DFT results

RPBE on rescaled r2SCAN geometries gives interstitial H paired with W substituting for Cu in Cu [Fm-3m] (cell with 108 lattice sites, defect–defect distance 4.04 Å, 1 bridging host atom, H 6-fold coordinated to Cu) (remark: not checked against measurements) an Eb (positive if bound) of 0.062 eV.